Calculated properties

With MACE-MPA-0 (machine-learned potential), we obtain for orthorhombic SnTa₃C (Cmcm) a lowest zone-center optical phonon frequency (negative if imaginary) of 69.07 1/cm. With PET-OMat-S (machine-learned potential), we obtain for Mn2Hg5Ga (Pbam) (remark: not the ground state) a lowest zone-center optical phonon frequency (negative if imaginary) of 13.58 1/cm. With PET-MAD-S 1.6 (machine-learned potential), we obtain for monoclinic BiAgBaTe₃ (P2₁/m) a lowest zone-center optical phonon frequency (negative if imaginary) of 29.22 1/cm. With GGA-PBEsol, we obtain for monoclinic TaBiBa₂O₆ (ε_[100] = +1%, uniaxial) a lowest zone-center optical phonon frequency (negative if imaginary) of 54.86 1/cm, a mean clamped-ion dielectric constant of 5.696 and a long-wavelength index of refraction (isotropic average) of 2.387. With PET-OMAD-S+D3(BJ) (machine-learned potential), we obtain for C10H16O5 (P1) (remark: doubtful: the cell isn't fully relaxed) a lowest zone-center optical phonon frequency (negative if imaginary) of 53.13 1/cm. With PET-OMat-S (machine-learned potential), we obtain for tetragonal AgSrTeCl (P4/nmm) a lowest zone-center optical phonon frequency (negative if imaginary) of 24.36 1/cm. Calculations on rhombohedral RuSn₂ZrBa₄O₁₂ (R3̄m) with MACE-MPA-0+D3(BJ) (machine-learned potential) yield a lowest zone-center optical phonon frequency (negative if imaginary) of -83.55 1/cm. With r²SCAN+rVV10, we obtain for monoclinic C₁₄H₂₄N₂NiO₁₅P₄ (C2/c) (under 1 GPa pressure) a lowest zone-center optical phonon frequency (negative if imaginary) of 49.28 1/cm.